Calculated properties

Crystal & System & Theory & Shortest adsorbate–surface O–Cu distance [Å] & Largest Δd(Si-O) on adsorption [Å] & Largest Δd(C-O) on adsorption [Å] \\
\hline
SiMe3(OMe) adsorbed on bare Cu(111) & adsorbed without dissociation, 1.14/nm² & r2SCAN+rVV10 & 2.38 & 0.032 & 0.016 \\